monolayer PbI2 on NbN(100) by r2SCAN+rVV10 with HSE06 band edges (remark: the sheet didn't stay whole; this method failed a lab check: a barrier's change between two contacts, against spectra) -> φBp 2.38 eV
Re(0001) on GeO2(0001) (quartz structure) by r2SCAN+rVV10 -> interfacial distance 2.11 Å